First-principles data

Formula & System & Theory & Remark & pK_a at 25 °C \\
\hline
[TiO(H2PO4)2(H2O)3] = [Ti(H2PO4)2(OH)3(H2O)]⁻ + H⁺ in aqueous solution & ligand, in any protonation state: phosphate & r2SCAN-D4/SMD//B3LYP-D4 with 12 explicit outer waters & the same calculation in ωB97M-V/SMD missed its lab check; the method's mean absolute error on like measurements is 2.6 log units & -0.8 \\
aqueous reaction [As(C6H4O2)(OH)4]⁻ → [AsO3(C6H5O2)]²⁻ + H2O + H⁺ & ligand, in any protonation state: catecholate & ωB97M-V/C-PCM//B3LYP-D4 with no outer waters and a literature proton hydration energy & the same calculation in ωB97M-V/SMD missed its lab check & 16.5 \\
loss of H⁺ from [TeO(C2H3O2)(OH)4]⁻ to give [TeO2(C2H3O2)(OH)3]²⁻ in aqueous solution & ligand, in any protonation state: acetate & DLPNO-CCSD(T)/CBS//B3LYP-D4 plus ωB97M-V/SMD solvation with no outer waters and a literature proton hydration energy & the same calculation in ωB97M-V/SMD missed its lab check; the method's mean absolute error on like measurements is 4.4 log units & 14.6 \\
aqueous reaction [CeF4(H2O)3]⁻ → [CeF4(OH)(H2O)]²⁻ + H2O + H⁺ & - & PBE0-D3(BJ)/SMD//B3LYP-D4 with 12 explicit outer waters & the same calculation in ωB97M-V/SMD missed its lab check; the method's mean absolute error on like measurements is 2.2 log units & 9.6 \\